Calculated properties

| Formula | Space group | System | Method | Remark | Result | measured |
|---|---|---|---|---|---|---|
| gaseous ZrCpCl3 | - | name: trichloro(cyclopentadienyl)zirconium | r²SCAN-D4//ωB97X-D3(BJ) | not checked against measurements | vertical ionisation energy (VIE) 9.40 eV; adiabatic ionisation energy 9.05 eV; vertical EA 0.56 eV; adiabatic electron affinity EA_ad 1.09 eV; VDE of the anion 1.44 eV | - |
| β-Si3N4(0001) covered with NH2 (6.0 nm⁻²) and NH (6.0 nm⁻²) | - | band of the Si-N stretch of NH2 bonded to Si (mixed with the motion of the slab's own bonds; 2 modes per cell) at the reacting site before the step N-MoF5* + NH3 → N-MoF4(NH2)* + HF (earlier: MoF6 binds at N-H and loses F as HF; one surface proton had also moved), 1.5 nm² per periodic cell | rev-vdW-DF2 | such values missed their lab check in r2SCAN+rVV10 | intensity-weighted harmonic frequency ΣI_iω_i/ΣI_i 840 cm⁻¹ | - |
| OH-terminated α-cristobalite SiO2(101) with 4.9 single Si-OH groups per nm² | - | band of the rock of CH3 bonded to C (the lower in wavenumber of 2 such; 2 modes per cell) at the reacting site after the step O-H* + Hf(MeCp)2Me(OMe) → O-Hf(MeCp)2(OMe)* + CH4, 1.6 nm² per periodic cell | PBEsol | not checked against measurements; the product may have lower forms | integrated IR absorption intensity per cell, polarised along the surface normal 0.4 km/mol | - |
| CHNH* dissociation into CH* and NH* on Ir(111) | - | - | r²SCAN+rVV10//rev-vdW-DF2 | the same calculation in rev-vdW-DF2 missed its lab check | reaction barrier measured from the adsorbed reactant 1.42 eV | - |
| gas-phase reaction MnCp2 + HF → MnCpF + CpH | - | - | ωB97M(2)//PBE0-D3(BJ) | not checked against measurements; a ground state's spin is unsure; the reactants first form a complex; the barrier from the reactants' complex may be much higher | apparent enthalpy barrier of the single step at 298 K, relative to infinitely separated reactants 1.9 kJ mol⁻¹ | - |
| amorphous In-Ga-Zn-O (In:Ga:Zn = 3:1:1) | - | Ga atom (bonded to 4 O; 3.40 Å from the defect) at an O vacancy (charge 0; the missing O was bonded to 3 In and 1 Ga; nearest metals In at 2.1 Å, In at 2.1 Å, Ga at 2.2 Å, In at 2.4 Å and In at 2.6 Å) | LAK on r²SCAN geometries | such values missed their lab check; a learned potential made the glass; it may ionize in a larger cell | quadrupole interaction constant C_Q of the ⁷¹Ga nucleus 34.7 MHz | - |
| gas-phase dissociative ionization e⁻ + Ta(vinyl)Cl4 → Ta(vinyl)Cl3 + Cl⁺ + 2 e⁻ | - | - | ωB97M-V//ωB97X-D3(BJ) | not checked against measurements | reaction threshold energy from thermochemistry at 0 K 16.67 eV | - |
| Si(110), with one H on each top Si atom | - | reaction Si-H* + SiCl4 → Si-Cl* + SiHCl3, 1.25 nm² cell | r²SCAN+rVV10 | this method missed its lab check on barriers | activation barrier from the adsorbed state 1.95 eV; transition-state level, with the zero of energy at the separated reactants 1.66 eV | - |
| hydroxylated (0001) surface of α-Al2O3 with a bridging OH density of 15.3 nm⁻² | - | F atom (in F5W; bonded to W) of the adsorbed product of the step O-H* + WF6 → O-WF5* + HF, coverage = 0.73/nm2 | r²SCAN on r²SCAN+rVV10 geometries | the product may have lower forms | Bader effective charge of fluorine in the ground state -0.63 e | - |
| a-InGaZnO4 | - | O atom (bonded to 1 In, 1 Ga and 2 Zn; 3.09 Å from the defect) at an O vacancy (charge 0; the missing O was bonded to 1 In, 1 Ga and 2 Zn; nearest metals Ga at 1.5 Å, Zn at 1.7 Å, In at 2.3 Å, Zn at 2.6 Å and Zn at 3.3 Å) | HSE06 on r²SCAN geometries | such values missed their lab check; a learned potential made the glass | ¹⁷O C_Q 2.39 MHz | - |
| h-BN | P6_3/mmc, #194 | point defect Si_{B} | DD-RSH-CAM | this method missed its lab check on levels | emission FWHM at 300 K for hole capture in charge state 0 0.90 eV | - |
| gaseous TiCl4(NMe3) | - | name: tetrachloro(trimethylamine)titanium | ωB97M-V without VV10//ωB97X-D3(BJ) | - | magnitude of the dipole moment 5.42 D | - |
| Ti(CH3)Cl3(a) → Ti(CH3)Cl2(a) + Cl(a) step on the C49-TiSi2(021) slab terminated by Si (bulk cell with a < c < b) | - | - | optB88-vdW//rev-vdW-DF2 | this method puts whole depositions too far uphill; the surface itself rearranges | ΔE of reaction with adsorbates at infinite separation -1.28 eV | - |
| MoF6 adsorbate on a tetragonal MoSi2(112) slab with Si termination and a pre-existing F adlayer of 9.7 atoms nm⁻² | - | slab cell with a surface area of 1.24 nm² | RPBE//rev-vdW-DF2 | the same calculation in rev-vdW-DF2 missed its lab check on clean surfaces; the surface itself rearranges; the layer rearranges into a higher form than its reference, and a lower one may exist; an adsorbed state may be short-lived; may include a further rebuilding of the surface | adsorption energy, with more negative values meaning stronger binding 0.15 eV | - |
| a-In2O3 | - | In atom (bonded to 5 O; 3.48 Å from the defect) at an O vacancy (charge +2; the missing O was bonded to 3 In; nearest metals In at 2.1 Å, In at 2.1 Å, In at 2.3 Å, In at 3.5 Å and In at 3.6 Å) | r²SCAN | not checked against measurements; a learned potential made the glass; includes a lasting rearrangement of the glass; without the cell's charged background, about 0.2 eV higher per unit of positive charge; with the core hole its sign may differ | initial-state indium 1s core-electron binding energy minus its mean value in the film without defects 0.17 eV; initial-state ΔBE(In 1s) vs. the same atom without the defect 0.29 eV | - |
| amorphous Ga-Zn-O with Ga:Zn = 2:1 | - | O atom (bonded to 3 Ga at 1.83 to 2.03 Å), non-defective cell, melt-quench realization 1 | LAK on r²SCAN geometries | such values missed their lab check; a learned potential made the glass | ¹⁷O C_Q 5.51 MHz | - |
| Si-Si bond oxidation in an aqueous medium with HO2⁻ as the oxidant (silicon represented by a Si(SiH3)2(OH)-SiH3 cluster) | - | 4 more waters included explicitly, 1 mol dm⁻³ etchant, oxidation proceeds stepwise | ωB97M-V/C-PCM//B3LYP-D4 | this method missed its lab check | Gibbs free energy of the reactant complex relative to the separated reactants at 25 °C -21.1 kJ mol⁻¹; G(TS1) − G(separated reactants) for Si–O formation at 25 °C 9.7 kJ mol⁻¹; free energy of the adduct intermediate relative to the isolated reactants at 25 °C -12.3 kJ mol⁻¹; TS2 free energy relative to the sum of the isolated reactants (Si-O forms as Si-Si and O-O break with H transfer, T = 25 °C) 14.0 kJ mol⁻¹; G(product complex) − G(separated reactants) at 25 °C -539.7 kJ mol⁻¹ | - |
| monoclinic HfO2(010) between TiN(001) electrodes with 3.7 more O per nm² | - | added O atom (bonded to 2 Ti at 1.94 to 2.03 Å and 1 Hf at 1.99 Å; 1.7 Å into the monoclinic HfO2(010) from the electrode's outer plane) at interstitial O (1.7 Å into the monoclinic HfO2(010) from the electrode's outer plane) in a stack | LAK ΔSCF on r²SCAN geometries | atoms' shifts narrowly missed their lab check; one small model of the interface; includes a wider rearrangement of the stack; the shift's zero is unsure by a few tenths of an eV | O 1s core-level binding-energy shift ΔEB from the mean peak position 3 to 5.5 Å from the metal in monoclinic HfO2(010) with the defect absent -0.90 eV | - |
| the aqueous cleavage of the Si-C bond of Si(OH)3-CH2SiH3 (a cluster model of SiC or SiCO) by HF | - | no further explicit waters, etchant at 1 mol/L, associative path | LC-ωPBE-D3(BJ)/SMD//B3LYP-D4 | this method missed its lab check; the change with temperature is unreliable | log10 of the pseudo-first-order Eyring rate constant per bond in s⁻¹ at 80 °C and 1 mol/L etchant -11.5 | - |
| Mo(110) with 0.9 Br per nm² on its terrace | - | etch step *MoBr + *Br → MoBr2(g) (the Mo is an adatom, and takes Br from the terrace), 1.12 nm² cell | RPBE//r²SCAN+rVV10 | not checked against measurements; the initial surface has a lower form | reaction energy to the adsorbed product in its lowest form found 0.04 eV | - |
| the reaction Co(acac)3* → Co(acac)2* + acac* on Si-terminated CoSi2(111) | - | acac: acetylacetonate | harmonic transition-state theory on RPBE//rev-vdW-DF2 | DFT didn't follow the whole path; the reactant is unbound in this method, so this means little | log10 k_fwd (s⁻¹) at 200 °C 13.0; log10 k_fwd (s⁻¹) at 300 °C 13.1; log10 k_fwd (s⁻¹) at 400 °C 13.1 | - |
| gaseous Mo(dmae)2 | - | name: bis(2-dimethylaminoethoxo)molybdenum | binary-encounter-Bethe (BEB) theory on Hartree-Fock orbitals with an ωB97M-V threshold | not checked against measurements; Hartree-Fock's electronic state may differ from DFT's; a ground state's spin is unsure | total electron-impact ionization cross section at the peak 33.8 Å²; electron energy at the peak of the ionisation cross section 79 eV | - |
| the reaction Al(acac)* → Al* + acac* on Ru(10-15) | - | acac: acetylacetonate | r²SCAN+rVV10//rev-vdW-DF2 | the same calculation in rev-vdW-DF2 missed its lab check; the barrier may be too low, as DFT didn't follow the whole path | reaction barrier measured from the adsorbed reactant 1.20 eV | - |
| PSG with a 1:8 P:Si atomic ratio (modeled as Si32P4O74) | - | one He atom, passing through a ring of 6 Si and 6 O at one periodic cell's bottleneck, centred 2.11 Å from the nearest atom of the undisturbed structure, closest contact 2.29 Å between He of the gas and O of the glass | rev-vdW-DF2 on r²SCAN+rVV10 geometries | not checked against measurements; the glass is a bond-switching model | activation energy of permeability (peak of the lowest-barrier path across the glass, gas-phase reference) 0.33 eV; diffusion energy barrier ΔE_diff (top of the easiest pathway through the glass, with the lowest-energy site as zero) 0.40 eV | - |
| gas-phase proton-transfer reaction TaCl5 + HI → TaCl4I + HCl | - | - | CCSD(T)//ωB97X-D3(BJ) | the same calculation in ωB97M-V missed its lab check on transition metals' reaction enthalpies | heat of reaction ΔH at 298 K 8.1 kJ mol⁻¹ | - |
| electrode reaction [MnF2(H2O)4]⁺ + e⁻ = [MnF2(H2O)4] in aqueous solution | - | - | ωB97M-V/C-PCM//B3LYP-D4 with no outer waters and a literature proton hydration energy | the same calculation in ωB97M-V/SMD missed its lab check | standard redox potential (vs. SHE) 1.00 V | - |
| gaseous GaCl2(dmae) | - | name: dichloro(2-dimethylaminoethoxo)gallium | ωB97M-V//ωB97X-D3(BJ) | - | O 2p contribution to the hole orbital after ionisation without geometry relaxation 72 %; H 1s contribution to the hole orbital after ionisation without geometry relaxation 13 %; Cl 3p contribution to the hole orbital after ionisation without geometry relaxation 7 %; C 2p contribution to the hole orbital after ionisation without geometry relaxation 5 %; rms radius of the hole orbital for vertical ionization 1.6 Å | - |
| deposition of rhodium on Rh(111) by thermal ALD cycles of Rh(CF3COCHCOCF3)(CO)2/(CH3)2NNH2 | - | doses: 10 Pa for 2 s then 100 Pa for 10 s, with 5 s purges, hfac: hexafluoroacetylacetonate | a mean-field microkinetic model on RPBE//rev-vdW-DF2 (worse than guessing on published processes) | this model missed its lab check; the model has no sink for the precursor's carbon, so any that stays limits growth; no growth of Rh, with solid C favoured; that may be false, as this functional puts deposition too far uphill | net per-cycle Rh growth at 100 °C 0.00 atoms/nm² | - |
| interstitial oxygen in amorphous indium gallium zinc oxide (In:Ga:Zn = 1:3:6) | - | charge 0, as a peroxide ion, with O bonded to Zn at 1.97 Å, In at 2.19 Å, and O bonded to Ga at 1.86 Å, Zn at 2.13 Å, Zn at 2.23 Å | r²SCAN | a learned potential made the glass | internuclear separation of the bonded O–O pair 1.495 Å; highest defect-mode frequency in the harmonic, fixed-host approximation 837 cm⁻¹; Bader charge averaged over those O atoms -0.71 e | - |
| F atom loss from gaseous TiF3 to form TiF2 | - | - | CCSD(T)//ωB97X-D3(BJ) | not checked against measurements | bond dissociation energy at 0 K 6.47 eV | - |
| Si0.5Ge0.5(100)-(2×1), with one H on each dimer atom, after adsorbing 4.9 HCl per nm² | - | removal of one surface atom as GeH2(g), 1.23 nm² cell | HSE06//r²SCAN+rVV10 | not checked against measurements; a rebuilt layer, which a real surface needn't reach; an upper bound; one random arrangement of the alloy | E_rem, lowest value among the sites found, any ligands sourced from the surface 3.42 eV | - |
| β-LiAg | Pm-3m, #221 | - | r²SCAN | - | lattice constant a 3.1441 Å | a = 3.174 Å (cubic) |